Crystal	Symmetry	Case	Method	Remark	Magnetization M [Bohr magnetons per atom]
α-titanous chloride	-	isolated sheet, 2 layers	r2SCAN+rVV10	-	0.25
CoPtCu5	Cm	(010) surface, 5.2 Å film	r2SCAN+rVV10	-	0.29
CoCuAl₂ intermetallic	-	(110) thin film, about 10 Å thick	PBE	-	0.08
cubic rubidium osmium bromide (Rb₂OsBr₆)	Fm-3m, no. 225	(111) face, 6.0 Å film	PBEsol	-	0.22
CaMnO3	Pnma	-	r2SCAN	not the ground state	0.60
monoclinic PtNi₄ intermetallic	C2/m, no. 12	(100) face, 10.8 Å film	PBEsol	-	0.61
monoclinic nickel tungsten oxide	-	(001) face, 5.0 Å film	revPBE	-	0.33
MnPSe3	R-3	sheet, 1 layer	LDA	not the ground state	0.90
1T-chromium ditelluride	-	isolated sheet, 1 layer	LDA	-	0.81
inverse Heusler Mn2RuSi	F-43m	-	r2SCAN	doubtful	0.50
tetragonal cobalt nickel hydride (CoNiH₂)	P4/mmm, no. 123	-	vdW-DF-cx	-	0.28
monoclinic CoCu intermetallic	C2/m, no. 12	(100) face, 10.1 Å film	vdW-DF-cx	-	0.80
monoclinic RuCo₂ intermetallic	C2/m, no. 12	(100) face, 9.0 Å film	PBEsol	-	0.94
CuO	-	(101) film, about 8 Å thick, with S for the outermost O	r2SCAN	-	0.12
monoclinic CrPSe₄	C2/m, no. 12	isolated sheet, 2 layers	rev-vdW-DF2	-	0.49
CoNi3B2	Fmm2	(110) surface, 3.6 Å film	WC	-	0.25